DFT results

Compound	System	Method	Remark	¹H isotropic hyperfine coupling constant [MHz]	¹H HFCC (smallest-magnitude principal component) [MHz]	¹H HFCC (intermediate-magnitude principal component) [MHz]	¹H HFCC (largest-magnitude principal component) [MHz]
amorphous InGaZnO4 of low density (4.75 g/cm³)	H atom (no metal; nearest O at 2.91 and 3.33 Å; H at 0.747 Å) at an O vacancy with two H 3.0 Å away (charge +1; as H2; the missing O was bonded to 1 Ga and 2 Zn; the metals nearest to the vacant site are Ga at 1.8 Å, Zn at 2.6 Å, Zn at 2.8 Å, In at 3.1 Å and Ga at 3.7 Å)	r2SCAN meta-GGA	not checked against measurements; a learned potential made the glass; the structure isn't a minimum in HSE06; this form is never the stable one in HSE06	3.0	1.4	2.0	5.5